Computed values

We ran r²SCAN on Ni₆ScZn₆ in Immm, no. 71 and found that its Sc 3d electron count per atom (filled states) is 2.1, its Sc 3d-band center vs. E_F (occupied states) is -2.26 eV, its Ni 3d electron count per atom (filled states) is 9.0, its Ni 3d-band center vs. E_F (occupied states) is -1.79 eV, its Zn 3d electron count per atom (filled states) is 10 and its Zn 3d-band center vs. E_F (occupied states) is -7.35 eV.